We ran r2SCAN on the Mo_Cu + C_i defect complex in cubic Cu in Fm-3m (periodic simulation cell of 108 sites) (remark: not checked against measurements; only an order of magnitude, with no vibrational entropy) and found that its log10 of the equilibrium pairing constant (the pairs' concentration over the product of the lone atoms', all per host atom, in dilute solution at 100 °C) is 18.1 and its log10 of the equilibrium pairing constant (the pairs' concentration over the product of the lone atoms', all per host atom, in dilute solution at 400 °C) is 10.4.

When the gas-phase reaction SbH2(NiPr2) → SbH2(NHiPr) + propene is calculated with ωB97M-V//PBE0-D3(BJ) in PySCF (remark: not checked against measurements), the activation enthalpy at 298 K (one step) is 262.1 kJ/mol.

When the reaction O-H* + MoO2Cl2 → O-MoO2Cl* + HCl at a full inhibitor layer of bis(dimethylamino)dimethylsilane (bound by SiMe2(NMe2)2 + H* → SiC4H12N* + C2H7N; 2.0 per nm²), less one molecule per cell, on OH- and NH-terminated β-Si₃N₄(0001) (6.0 OH/nm², 6.0 NH/nm²) (1.50 nm² slab cell, gas phase at 10 Pa) is calculated with transition-state theory on r2SCAN+rVV10 (remark: not checked against measurements; the slab has a lower form; with estimated vibrations), the log10 of the net rate per site in s⁻¹, ignoring competing reactions (250 °C) is -0.6, the log10 of the net rate per site in s⁻¹, ignoring competing reactions (400 °C) is -0.5 and the log10 of the net rate per site in s⁻¹, ignoring competing reactions (550 °C) is -0.4.

We ran r2SCAN+rVV10 on XeF₂ on the siloxane-terminated α-quartz SiO₂(0001) surface (undissociated, 0.70 molecules/nm²) (remark: not checked against measurements) and found that its adsorption energy (negative if bound) is -0.34 eV.

When the V_O-C_O associate in monoclinic ZrO₂ in P2₁/c (charge -1, spin 1/2, on the O site with 4 Zr at a mean 2.21 Å and the O site with 3 Zr at a mean 2.09 Å, about C1 symmetry, nucleus: Zr with 7 O at 2.06 to 2.28 Å, 3.39 Å from the atom with the most spin) is calculated with PBEsol on HSE06 geometries (remark: hardly checked against measurements for such a metal; the orbital term is left out, and may be large; the isotropic part lacks core polarization), the axial ⁹¹Zr hyperfine coupling b (A∥ = a + 2b) is -0.45 MHz.

When Ga_N in GaN (charge +2, spin 1, about C3v symmetry, nucleus: N with 4 Ga at 1.92 to 1.96 Å, 3.3 Å from the atom with the most spin, mean of 3 alike) is calculated with r2SCAN on HSE06 geometries (remark: in a test radical the isotropic part was over 25% off the all-electron value), the isotropic ¹⁴N hyperfine coupling a is 4.05 MHz and the axial ¹⁴N hyperfine coupling b (A∥ = a + 2b) is 1.10 MHz.

We ran rev-vdW-DF2 on CHCCH adsorbed on Co/Si-terminated CoSi2(110) (remark: this method missed its lab check) and found that its formation energy (against CH4(g) and H2(g)) is 4.03 eV.

We ran r2SCAN on H at a vacancy trap on the C sublattice of trigonal Ta₂C in P-3m1 (remark: not checked against measurements) and found that its log10 of the vacancies per host atom needed to trap half of the H (100 °C) is -8.0, its log10 of the vacancies per host atom needed to trap half of the H (400 °C) is -4.6 and its log10 of the vacancies per host atom needed to trap half of the H (800 °C) is -3.1.

When the etch step (*Si)3SiF + F(g) → (*Si)2SiF2 + *Si• (F• breaking the Si-Si back bond) on Si(111) whose top-layer Si atoms each carry one H (surface area of 1.15 nm² per cell) is calculated with r2SCAN+rVV10 (remark: this method missed its lab check on barriers; a barrierless path may exist; its electronic state is in doubt; semilocal DFT tends to lower or remove radicals' barriers; the etchant has already bound at the start; the saddle covers only part of the step; the saddle may be that of another motion), the reverse barrier (from an intermediate) is 0.85 eV.

We ran binary-encounter-Bethe (BEB) theory on Hartree-Fock orbitals with an ωB97M-V threshold on gaseous Rh(CO)(PH3) (name: carbonyl(phosphine)rhodium) (remark: not checked against measurements; Hartree-Fock's electronic state may differ from DFT's) and found that its total electron-impact ionization cross section at 50 eV is 12.4 Å², its total electron-impact ionization cross section at 70 eV is 13.1 Å², its total electron-impact ionization cross section at 100 eV is 12.8 Å², its total electron-impact ionization cross section at 200 eV is 10.4 Å², its total electron-impact ionization cross section at 500 eV is 6.22 Å² and its total electron-impact ionization cross section at 1000 eV is 3.80 Å².

When an I atom (bonded to Hf) of intact adsorbed HfI4 on (2×2)-O_hcp/Ru(0001) at θ_O = 0.25 (0.99 nm⁻² coverage) is calculated with RPBE ΔSCF on r2SCAN+rVV10 geometries (remark: its lab check passed, but had no case like this; partly dissociated, with a bond stretched by over 18%; a bond of the surface opens), the core-level I 3d5/2 binding energy (from the Fermi level, calibrated to one measured line) is 619.26 eV.

When the gas-phase EI fragmentation CoClBr₂ + e⁻ → [CoBr₂]⁺ + Cl + 2e⁻ is calculated with B2GP-PLYP-D3(BJ)//ωB97X-D3(BJ) (remark: not checked against measurements; a ground state's spin is unsure), the thermochemical threshold energy at 0 K is 11.83 eV.

We ran r2SCAN-D4//PBE0-D3(BJ) on the gas-phase reaction Lu(OMe)3 → LuH(OMe)2 + HCHO (remark: not checked against measurements; the saddle lies below the separated products) and found that its activation enthalpy at 298 K (one step) is 166.2 kJ/mol.

We ran r2SCAN (VASP) on P replacing As at the coherent twin interface with (111) twin plane in cubic BAs in F-43m (rotational twin, defect charge q = 0) and found that its Bader charge of P (on the site nearest the fault plane) is -0.6 e, its shortest P-B distance (on the site nearest the fault plane) is 1.992 Å, its displacement of P off its site (on the site nearest the fault plane) is 0.00 Å, its Bader charge of P (far from the fault) is -0.6 e, its shortest P-B distance (far from the fault) is 1.992 Å and its displacement of P off its site (far from the fault) is 0.00 Å.

We ran ωB97M-V//r2SCAN+rVV10 on (2,4-dimethylpentadienyl)(ethylcyclopentadienyl)ruthenium adsorbed on a-HfO₂ (6.7 OH/nm²) (A = 1.19 nm² per cell) (remark: not checked against measurements; one patch of a glass that a learned potential made) and found that its molecular adsorption energy (negative if bound) is -1.55 eV.

When the tellurium–cesium neutral-atom pair in isolation (ΔE = E_pair − ΣE_atom, lowest electronic state identified) is calculated with scalar-relativistic PBE0 (remark: not checked against measurements), the interaction energy (1.4 Å apart) is 78.41 eV, the interaction energy (1.5 Å apart) is 55.54 eV, the interaction energy (1.6 Å apart) is 39.11 eV, the interaction energy (1.8 Å apart) is 19.31 eV, the interaction energy (2 Å apart) is 9.000 eV and the interaction energy (2.2 Å apart) is 3.460 eV.

We ran LDA on CaTiO₃ perovskite ((001) film clamped to the lattice of SrMoO3, space group Pmn21, pseudocubic axes a ≤ b) (remark: not checked against measurements; the cell is polar, so this may be a frozen ferroelectric's response) and found that its ionic polarization from formal charges is 28.4 μC/cm².

We ran LDA on r2SCAN+rVV10 geometries on an M-phase (P21/c) Hf₀.₅Zr₀.₅O₂ (-111) film with 5 layers of metal ions and vacuum on both sides (Hf and Zr planes interleaved one by one, 1×2 periodic cell, both faces bare) (remark: not checked against measurements) and found that its surface energy (mean of both faces) is 1.34 J/m², its energy relative to the bulk monoclinic (P21/c) phase is 368.1 meV per cation and its magnitude of the difference between its faces' vacuum levels is 0.00 eV.

We ran HSE06 on the Sn_Ga-Li_Zn associate in monoclinic InGaZnO₄ in P2/m (cations ordered, energetically most favourable configuration at each charge) (remark: the supercell may bias an open shell's anisotropy; not checked against measurements) and found that its change in formation energy at a hydrostatic volume change of -1.5% (charge +1, Fermi level at the valence band top) is 134 meV, its change in formation energy at a hydrostatic volume change of +1.5% (charge +1, Fermi level at the valence band top) is -138 meV, its change in formation energy at -2% biaxial strain in the (001) plane (charge +1, Fermi level at the valence band top) is 56 meV, its change in formation energy at +2% biaxial strain in the (001) plane (charge +1, Fermi level at the valence band top) is -27 meV, its change in formation energy at -1% strain under uniaxial stress along [100] (charge +1, Fermi level at the valence band top) is 11 meV and its change in formation energy at +1% strain under uniaxial stress along [100] (charge +1, Fermi level at the valence band top) is -12 meV.

When the aqueous cleavage of the Si-O bond of Si(CH3)3-OSiH3 (a cluster model of a low-k organosilicate) by acetic acid (3 further explicit waters, etchant at 1 mol/L, associative path) is calculated with r2SCAN-D4/SMD//B3LYP-D4 (remark: this method missed its lab check), the Gibbs energy barrier at 25 °C (largest rise from the reactants or any minimum reached first) is 113.3 kJ/mol and the log10 of the Eyring rate per bond in s⁻¹ (25 °C, 1 mol/L of etchant) is -7.1.

When MnP-type NiSi ((111)-oriented single crystal, current in the (111) plane at 90° to [1-10], completely diffuse boundary scattering at the surfaces) is calculated with r2SCAN + a Boltzmann size-effect model (remark: not checked against measurements; its bulk resistivity comes from a calculation that missed its lab check), the thin-film resistivity at 295 K (5 nm thick) is 26.1 μΩ cm, the thin-film resistivity at 295 K (10 nm thick) is 17.9 μΩ cm and the thin-film resistivity at 295 K (20 nm thick) is 13.5 μΩ cm.

We ran optB88-vdW//r2SCAN+rVV10 on the reaction MoO2Cl2 → MoO2Cl* + Cl* at a full inhibitor layer of aniline (bound by aniline → aniline*; 1.8 per nm²), less one molecule per cell, on clean (111) surface of platinum (A = 1.67 nm² per cell) (remark: not checked against measurements) and found that its transition-state energy (relative to the separated reactants) is -1.52 eV, its activation barrier (from the adsorbed state) is 0.22 eV, its shift of the transition-state energy by the inhibitor (inhibited less uninhibited surface, each at its best site) is -0.42 eV and its reaction energy (from the separated reactants to the adsorbed products) is -2.03 eV.

We ran RPBE//rev-vdW-DF2 on CH₃NCH₂ on Si-terminated HfSi(210) (b < c < a setting) (remark: the same calculation in rev-vdW-DF2 missed its lab check) and found that its adsorption energy (negative if bound) is -0.64 eV and its formation energy (against CH4(g), NH3(g) and H2(g)) is 2.68 eV.

When a Ge vacancy (V_Ge) near the interface of a coherent Si₀.₇₅Ge₀.₂₅ film on Si(001) (2.1 Å from interface 1 on the Si₀.₇₅Ge₀.₂₅ side, site with 4 Si neighbors) is calculated with HSE06 (remark: one site in one model; one charge is only metastable; a nearby site is lower; a lower state of another sort isn't counted; this method missed its lab check), the transition level above valence band of Si0.75Ge0.25 (+2/+1) is -0.19 eV, the transition level below conduction band of Si0.75Ge0.25 (+2/+1) is 1.10 eV, the transition level above valence band of Si (+2/+1) is 0.07 eV, the transition level below conduction band of Si (+2/+1) is 1.06 eV, the transition level above valence band of Si0.75Ge0.25 (+1/0) is -0.15 eV and the transition level below conduction band of Si0.75Ge0.25 (+1/0) is 1.07 eV.

When zinc blende GaN with Zn on 16.7% of the cation sites and Nb on 8.33% of the cation sites (stress-free, one quasi-random Ga36Zn8Nb4N48 cell) is calculated with r2SCAN+rVV10, the mean Bader charge of Ga is 1.65 e, the mean Bader charge of Nb is 2.34 e, the mean Bader charge of Zn is 1.10 e and the mean Bader charge of N is -1.61 e.

When the Σ35 (513)[11-2] symmetric tilt grain boundary in CsCl-type NiAl is calculated with RPBE (remark: not checked against measurements), the grain boundary energy is 1.094 J/m².

When C_Ga in α-Ga₂O₃ (1E20 defects/cm3 of charge +1, C relaxes away from the ideal site, no phonon scattering by carriers, direction-averaged) is calculated with r2SCAN + T-matrix and Boltzmann transport (remark: this method missed its lab check on dopants that give free carriers; the defect's scattering is probably a little low), the reduction of the lattice thermal conductivity at 300 K is 20 % and the added thermal resistivity at 300 K is 15 m K/kW.

We ran harmonic transition-state theory on optB88-vdW//rev-vdW-DF2 on the reaction of adsorbed MoOCl₄ with adsorbed H to produce adsorbed MoOCl₃ and HCl on the Mo/N-terminated (001) surface of β-Mo₂N (remark: the same calculation in rev-vdW-DF2 missed its lab check on barriers; probably too high; only an estimate, as no saddle converged) and found that its log10 of the forward rate constant in s⁻¹ (200 °C, per site at unit coverages) is 1.7, its log10 of the forward rate constant in s⁻¹ (300 °C, per site at unit coverages) is 4.0, its log10 of the forward rate constant in s⁻¹ (400 °C, per site at unit coverages) is 5.6 and its log10 of the backward rate constant in s⁻¹ (300 °C, per site at unit coverages) is 11.8.

When Ga(CF₃)₂(g) dissociating to Ga(CF₃)(g) and CF₃(g) is calculated with PBE0-D3(BJ)//ωB97X-D3(BJ) (remark: not checked against measurements), the bond dissociation energy at 0 K is 1.12 eV.

We ran scalar-relativistic PBE0 on the chlorine–rhodium neutral-atom pair in isolation (ΔE = E_pair − ΣE_atom, lowest electronic state identified) (remark: not checked against measurements) and found that its interaction energy (1.2 Å apart) is 38.93 eV, its interaction energy (1.3 Å apart) is 23.47 eV, its interaction energy (1.4 Å apart) is 13.56 eV, its interaction energy (1.5 Å apart) is 7.135 eV, its interaction energy (1.6 Å apart) is 2.973 eV and its interaction energy (1.8 Å apart) is -1.361 eV.

We ran a mean-field microkinetic model on optB88-vdW//rev-vdW-DF2 (worse than guessing on published processes) on thermal ALD of IrSi on Si-terminated IrSi(011) (axes b < a < c) from Ir(acac)(CO)2, then SiH2Cl2 (doses: 10 Pa for 2 s then 100 Pa for 10 s, with 5 s purges, acac: acetylacetonate) (remark: this model missed its lab check; growth from the precursor alone may be false; the precursor already loosens a ligand as it lands; the model has no sink for the precursor's carbon, so any that stays limits growth; some by-products' volatility is assumed; saturation is unsure, as dense layers rebuild the surface; self-limited growth, with solid SiO2 favoured) and found that its net Ir growth per cycle (300 °C) is 0.52 atoms/nm² and its net Si growth per cycle (300 °C) is 0.51 atoms/nm².

We ran ωB97M-V//ωB97X-D3(BJ) on the gas-phase reaction RuH₄⁻ → RuH₃⁻ + H (remark: not checked against measurements; a ground state's spin is unsure) and found that its dissociation energy at 0 K is 2.69 eV.